First-principles data

clean (010) surface of β-Ga2O3, C atom (in C4F5; bonded to 2 F and C, and to Ga of the surface) of reacted hexafluorobutadiene (split into F (on Ga) and C4F5 (on Ga and O)), θ = 0.73 nm⁻² by r2SCAN+rVV10 (remark: the surface is metastable, as it has a lower form; other products may be lower) → d_min(C–F) 1.36 Å, d_max(C–F) 1.39 Å, interatomic distance between bonded C atoms 1.57 Å, d(C–Ga_surf) 2.05 Å, height above the topmost non-hydrogen atom of the adsorbate-free surface 1.5 Å